First-principles data

HSE06+D3 predicts that In₂TeS₄ (C2/m) (ε_biax = -2.25% in the (001) plane) has a calculated smallest valence-to-conduction band gap at the same k-point of 2.126 eV.
DD-PBE0 gives CsKRb₂Li₄Te₄ (I4mm) a calculated smallest valence-to-conduction band gap at the same k-point of 3.726 eV.
GLLB-SC gives BaSr₂CaSe₄ (P2/m) (-2% strain applied along the [100] axis) a calculated smallest valence-to-conduction band gap at the same k-point of 4.054 eV.
r2SCAN predicts that Sn₂Pb₂SSe₃ (R3m) has a calculated smallest valence-to-conduction band gap at the same k-point of 0.284 eV.
HSE06 predicts that Mg₄SnSe₂Te₃ (R3m) (under biaxial strain of +2% in the (0001) plane, other dimensions fixed) has a calculated smallest valence-to-conduction band gap at the same k-point of 1.432 eV.
HSE06 predicts that zinc indium telluride (P4̄2m) has a calculated smallest valence-to-conduction band gap at the same k-point of 1.456 eV. As measured, ZnIn2Te4 (phase not stated) has a smallest direct gap of 1.87 eV (300 K, unpolarized reflection).
r2SCAN predicts that KTaSe₂ (P6̄m2) has a calculated smallest valence-to-conduction band gap at the same k-point of 1.162 eV.
TPSSh predicts that LiZrRhSn (F-43m) (-2.25% biaxial strain in the (001) plane, other dimensions held) has a calculated smallest valence-to-conduction band gap at the same k-point of 2.290 eV.
LDA predicts that cadmium cyanamide (I4̄m2) has a calculated smallest valence-to-conduction band gap at the same k-point of 3.089 eV.
B1WC predicts that Bi₂GaO₄F (C2/m) has a calculated smallest valence-to-conduction band gap at the same k-point of 3.388 eV.
r2SCAN0 gives sodium disulfide (P1̄) a calculated smallest valence-to-conduction band gap at the same k-point of 3.876 eV.
HSE06 gives Ga₃AlPAs₃ (P3m1) (ε_biax = -1% in the (0001) plane) a calculated smallest valence-to-conduction band gap at the same k-point of 1.782 eV, a strain-induced change in total energy of 2.577 meV atom⁻¹ and a direction-averaged in-plane stress σip (positive for tension) of -1.883 GPa.